With ωB97M-V/SMD//B3LYP-D4 with 12 explicit outer waters, we obtain for [Cd(C$_{2}$H$_{7}$NO)$_{2}$(H$_{2}$O)$_{2}$]²⁺ dissolved in water (octahedral, singlet, ligand bound by 2 alcohol OH and 2 amine N, protonated at coordinated alcohol O ×2; ligand, in any protonation state: ethanolamine) a total outer-water charge (IAO) of 0.25 e.

Calculations on the [WCl(OH)$_{5}$]²⁻ anion in water (octahedral, triplet) with ωB97M-V/SMD//B3LYP-D4 with 12 explicit outer waters yield a total outer-water charge (IAO) of -0.65 e.

Calculations on Mn(H$_{2}$PO$_{4}$)(OH)(H$_{2}$O)$_{4}$⁺ (aq) (octahedral, quintet, ligand bound by 1 phosphoryl O, protonated at phosphoryl O ×2; ligand, in any protonation state: phosphate) with ωB97M-V/SMD//B3LYP-D4 with 12 explicit outer waters yield a total outer-water charge (IAO) of 0.49 e.

Calculations on the [Ti(C$_{2}$O$_{4}$)$_{3}$]²⁻ anion in water (octahedral, singlet, ligand bound by 6 carboxyl O; ligand, in any protonation state: oxalate) with ωB97M-V/SMD//B3LYP-D4 with 12 explicit outer waters yield a total outer-water charge (IAO) of -0.35 e.

With ωB97M-V/SMD//B3LYP-D4 with 12 explicit outer waters, we obtain for [Au(HSO$_{4}$)(H$_{2}$O)$_{3}$]²⁺ dissolved in water (square planar, singlet, ligand bound by 1 sulfuryl O, protonated at sulfuryl O; ligand, in any protonation state: sulfate) a total outer-water charge (IAO) of 0.97 e.

Calculations on [WO(C$_{2}$H$_{4}$NO$_{2}$)(OH)$_{2}$(H$_{2}$O)]⁰(aq) (octahedral, doublet, ligand bound by 1 amine N and 1 carboxyl O; ligand, in any protonation state: glycinate) with ωB97M-V/SMD//B3LYP-D4 with 12 explicit outer waters yield a total outer-water charge (IAO) of -0.01 e.

With ωB97M-V/SMD//B3LYP-D4 with 12 explicit outer waters, we obtain for [Mn(C$_{5}$H$_{7}$O$_{2}$)(H$_{2}$O)$_{4}$]²⁺ dissolved in water (octahedral, quintet, ligand bound by 2 carbonyl O; ligand, in any protonation state: acetylacetonate) a total outer-water charge (IAO) of 0.56 e.